Calculated properties

With r2SCAN+rVV10, we obtain for Sr-Ti co-doped wurtzite GaN with 25% Sr and 25% Ti on the cation sites (no applied stress, one SQS realization with cell contents Ga24Sr12Ti12N48) a mean Z*_⊥(Ga), perpendicular to c of 2.83 e, a mean Born effective charge of gallium parallel to the c axis of 2.90 e, a mean Z*_⊥(Sr), perpendicular to c of 2.38 e, a mean Born effective charge of strontium parallel to the c axis of 2.46 e, a mean Z*_⊥(Ti), perpendicular to c of 3.53 e and a mean Born effective charge of titanium parallel to the c axis of 3.49 e.